First-principles data

According to PET-MAD-S 1.6 (machine-learned potential), the (010) surface of MgBe2Se3 (space group Cc) (17.3 Å film) has a γ_surf of 0.5 J m⁻².